Calculated properties

At the WC level, Ga4PdSc [#11] shows a density of states within about 0.4 eV of the Fermi energy of 0.304 states/eV per atom.

According to LDA, Lu3Ni2Ru4Y3 [#139] has a density of states within about 0.4 eV of the Fermi energy of 0.583 states/eV per atom.